K4ZnP2 [R-3m]; LAK; calculated minimum direct gap minus fundamental gap with the LAK functional: 0.07 eV
thallium yttrium tin sulfide Tl2Y2SnS5 [R3m]; LAK; calculated minimum direct gap minus fundamental gap with the LAK functional: 0.70 eV
cesium sodium gold sulfide CsNa2Au3S3 [Pmma]; LAK; calculated minimum direct gap minus fundamental gap with the LAK functional: 0.02 eV
CaMgTe2 [P4/nmm]; LAK; calculated minimum direct gap minus fundamental gap with the LAK functional: 0.00 eV
KCuSe [P63/mmc]; LAK; calculated minimum direct gap minus fundamental gap with the LAK functional: 0.00 eV